At the r2SCAN level, tetragonal Pt$_2$RhFe (P4/mmm) shows a ⟨ε$_2$^inter⟩ (800–2500 nm) of 51.
According to r2SCAN, orthorhombic PuSr$_2$O$_4$ (Pbam) has a distance to the convex hull of 0.0 meV per atom, an E$_{coh}$ of 5.87 eV atom⁻¹, a crystal density of 7.10 g/cc and an E$_{form}$ (SOC) of -3.296 eV atom⁻¹.
At the r2SCAN level, Ca4RuIr2 (C2/m) shows a ρλ along the worst axis of 90.0 ×10⁻¹⁶ Ω m².
According to r²SCAN+rVV10 shifted to the HSE06 gap, trigonal InBiCaCl$_6$ (P$\bar{3}$1c) has an ordinary index n$_o$ at 589 nm (E ⊥ c) of 2.03 and a refractive index at 589 nm for light polarized along c of 2.02.
At the r2SCAN level, CuGaAl4Se8 (P-42m) shows a zz component of the Cu electric-field-gradient tensor in its principal axis system of -1.78 ×10²¹ V/m², an EFG asymmetry parameter η at the Cu site of 0.00, a magnitude of the Cu quadrupole coupling constant of 9.49 MHz, a highest zero-field quadrupole resonance frequency of the Cu nuclei of 4.75 MHz, a zz component of the Ga electric-field-gradient tensor in its principal axis system of -0.60 ×10²¹ V/m² and an EFG asymmetry parameter η at the Ga site of 0.00.
At the r2SCAN level, tetragonal AlMnRh$_2$ (P4/mmm) shows an average Bader charge of Rh of -1.44 e, an average Bader charge of Mn of 0.83 e and an average Bader charge of Al of 2.05 e.
At the HSE06 level, triclinic C$_6$H$_5$K$_2$NaO$_7$ (P$\bar{1}$) shows a theoretical direct gap E$_g$^dir of 6.39 eV and a theoretical band gap including spin-orbit coupling of 6.24 eV.
At the r2SCAN level, tetragonal HfGeO$_4$ (I4$_1$/amd) shows an electron effective mass of 0.49 m_e.